double perovskite Ca2ScSbO6 by DFT (PBE) => crystal density 4.55 g/cm3, energy above the convex hull of competing phases -46 meV/atom, cohesive energy of the solid 5.62 eV per atom
TlCr(SO4)2 [P-3m1, trigonal] by DFT (r2SCAN) => crystal density 4.15 g/cm3, cohesive energy of the solid 4.46 eV per atom
Rb3Au3Sb2 [R-3m] by r2SCAN+rVV10 => crystal density 7.02 g/cm3, cohesive energy of the solid 2.95 eV per atom
MnF3 [P2/c] by r2SCAN+U+rVV10 => crystal density 4.31 g/cm3; vs experimental value: MnF3 (triclinic, distorted rhombohedral, P-1): density 3.66 g/cm³ (powder, X-ray diffraction)